Calculated properties

1. Zr2CoIrAs2 [Pm]: DFT (r2SCAN) E_form -0.95 eV atom⁻¹
2. C9H13F6N2O2PRu [P1]: r²SCAN+rVV10 number of electrons in occupied 2p states per C atom 2.8, carbon 2p band centre (filled states only, valence band top at zero) -5.47 eV, number of electrons in occupied 3p states per P atom 0.8, phosphorus 3p band centre (filled states only, valence band top at zero) -8.51 eV, number of electrons in occupied 2p states per O atom 4.7, oxygen 2p band centre (filled states only, valence band top at zero) -3.76 eV